DFT results

## Sb2S3, sheet, +2% uniaxial strain in its plane, at right angles to a shortest lattice vector
DFT (r2SCAN) results
ionization potential (IP): 5.51 eV

## PbSnO2, sheet, under an in-plane biaxial strain of +1.6%
WC results
ionization potential (IP): 4.34 eV

## BePO3, sheet
DFT-PBEsol results
ionization potential (IP): 6.60 eV

## GeSb2Te4 (GST-124), sheet
DFT (LDA) results
remark: doubtful
ionization potential (IP): 5.20 eV

## SnZnSSe, sheet
hybrid DFT (HSE06) results
remark: doubtful
ionization potential (IP): 5.19 eV

## WMoTe4, sheet
DFT (r2SCAN) results
ionization potential (IP): 4.93 eV

## In6Se5S, sheet, uniaxial Δa/a_0 = -2%, with a the shortest lattice vector
PBE+D3(BJ) results
remark: doubtful
ionization potential (IP): 5.84 eV

## PtS2 (platinum disulphide), sheet, under an in-plane biaxial strain of +1%
DFT-PBE results
ionization potential (IP): 6.35 eV

## MoS2, sheet, +1.5% uniaxial strain along a shortest lattice vector
DFT-PBE results
ionization potential (IP): 5.91 eV

## GeBiSbSe4, sheet
DFT-PBEsol results
ionization potential (IP): 5.59 eV

## SnPtS2Se2, sheet, +2% in-plane uniaxial strain perpendicular to the shortest lattice vector
PBE0@PBE results
remark: doubtful
ionization potential (IP): 6.34 eV

## Mn2AsPS6, sheet
r2SCAN+rVV10 results
remark: doubtful
ionization potential (IP): 4.69 eV

## Sb2SeTe2, sheet, ε = +1.5% along the shortest lattice translation, zero transverse strain
PBE0@PBE results
remark: doubtful
ionization potential (IP): 5.57 eV

## In3GaTe4, sheet
DFT-PBE results
ionization potential (IP): 5.41 eV

## ZrSSe, sheet
DFT (r2SCAN) results
remark: doubtful
ionization potential (IP): 6.21 eV

## TeI (tellurium(I) iodide), sheet, under an in-plane biaxial strain of -1.5%
HSE06@PBE results
ionization potential (IP): 5.77 eV

## GeSSe, sheet, cell parameters taken from SnSSe
DFT-PBE results
remark: doubtful
ionization potential (IP): 6.98 eV

## Zr2S3Se, sheet
DFT (r2SCAN) results
ionization potential (IP): 6.35 eV

## In5GaSe6, sheet, +1.2% biaxial strain in its plane
DFT-PBE results
ionization potential (IP): 5.89 eV

## ZnI2 (zinc(II) iodide), sheet
vdW-DF-C09 results
ionization potential (IP): 5.65 eV

## AsSbSeTe2, sheet, +6% biaxial strain in its plane
hybrid DFT (HSE06) results
remark: doubtful
ionization potential (IP): 5.66 eV

## PbS (lead monosulfide), sheet
TPSS results
ionization potential (IP): 4.35 eV

## In4AlGaS6, sheet, on the lattice of In4AlGaSe6
DFT-PBE results
remark: doubtful
ionization potential (IP): 6.18 eV

## SnBi2Te4, sheet
DFT-PBEsol results
ionization potential (IP): 5.10 eV